Calculated properties

compound & symmetry & case & method & remark & result \\
\hline
rhombohedral Na$_{3}$ScF$_{6}$ (sodium hexafluoroscandate) & R-3 & (01-12) surface & r²SCAN+rVV10 & - & specific surface energy 0.51 J/m² \\
LiNbO3-type zinc metatitanate & - & - & r²SCAN+U & - & rigidity modulus 82 GPa; elastic modulus 217 GPa \\
LaBiMnO6 & P-31c & - & r²SCAN & - & mass density 6.64 g/cm³; E$_{hull}$ (compound itself excluded from the hull) 16 meV atom⁻¹; cohesion energy 5.07 eV atom⁻¹ \\
orthorhombic CaTi$_{2}$O$_{4}$ & Cmcm & - & r²SCAN & the magnetic order is undecided & maximum on-site magnetic moment 0.08 Bohr magnetons; net magnetization 0.00 T; abs((N_↑ − N_↓)/(N_↑ + N_↓)) at E$_{F}$ 0.00 %; energy by which FM order is favored over the best competing order -2 meV per magnetic atom \\
TlPrTe2 & R-3m & neutral Te vacancy & r²SCAN+rVV10 & 4f moments left out & net moment change per monovacancy (ΔM$_{vac}$) 0.00 Bohr magnetons \\
cubic Rb$_{3}$Li$_{3}$Fe$_{2}$F$_{12}$ & Ia-3d & - & r²SCAN+U & - & enthalpy of formation -2.93 eV atom⁻¹ \\
orthorhombic Sr2Ge & Pnma & - & r²SCAN & - & bulk modulus 30 GPa \\
rhombohedral CsLi$_{2}$Bi & R-3m & - & r²SCAN+rVV10 & - & mass density 4.46 g/cm³; E$_{hull}$ (compound itself excluded from the hull) 76 meV atom⁻¹; cohesion energy 2.18 eV atom⁻¹; density of states at the Fermi level 0.01 per eV per atom \\